RPBE on r2SCAN geometries run on gallium phosphide (F-43m), primary knock-on phosphorus atom, primary knock-on atom with 4 bonds to Ga, given 15.7 eV of kinetic energy along [1 0.08 0.09], 55° from head-on with a bonded neighbor, aimed 1.4 Å wide of the Ga atom 4.3 Å ahead, one 144-atom simulation at 0 K (remark: not checked against measurements) finished: stored energy of the relaxed damage = 7.14 eV
PBEsol on r2SCAN geometries run on silicon carbide (F-43m), primary knock-on carbon atom, primary knock-on atom with 4 bonds to Si, given 35.7 eV of kinetic energy along [-0.2 -1 -0.57], 29° from head-on with a bonded neighbor, aimed 0.9 Å wide of the Si atom 1.6 Å ahead, one 184-atom simulation at 0 K (remark: not checked against measurements) finished: stored energy of the relaxed damage = 5.76 eV
RPBE on r2SCAN geometries run on tungsten disulfide, primary knock-on sulfur atom, 2H polytype, 3-fold W-coordinated, 150-atom supercell at 0 K, r2SCAN+rVV10 lattice constants, recoil along [-1 0.04 0.96 0.42], 4° from the nearest bond direction, impact parameter 0.2 Å to the W atom 2.4 Å ahead, single trajectory at a 17.2 eV recoil (remark: not checked against measurements) finished: stored energy of the relaxed damage = 6.43 eV
DFT (r2SCAN) run on boron nitride, primary knock-on boron atom, hexagonal BN structure, bonded to 3 N, 192-atom cell at 0 K, at r2SCAN+rVV10's lattice, kicked about 3° off [0001], 88° from pointing at a bonded neighbour, on a line that passes 0.2 Å from the N atom 3.2 Å ahead, one trajectory after a recoil of 39.1 eV (remark: not checked against measurements) finished: stored energy of the relaxed damage = 9.33 eV
RPBE on r2SCAN geometries run on AlSb (F-43m), recoiling Al atom, bonded to 4 Sb, 144-atom cell at 0 K, kicked along [1 1 0.17], 28° from pointing at a bonded neighbour, on a line that passes 0.5 Å from the Al atom 4.3 Å ahead, one trajectory after a recoil of 15.7 eV (remark: not checked against measurements) finished: stored energy of the relaxed damage = 2.25 eV
PBEsol on r2SCAN geometries run on hafnium oxide, primary knock-on hafnium atom, monoclinic baddeleyite, a < b < c, β = 99°, bonded to 7 O, 192-atom supercell at 0 K, recoil along [-1 -0.09 0.02], 47° from pointing at a bonded neighbour, impact parameter 0.8 Å to the O atom 3.5 Å ahead, single trajectory at 51.4 eV recoil energy (remark: not checked against measurements) finished: stored energy of the relaxed damage = 11.30 eV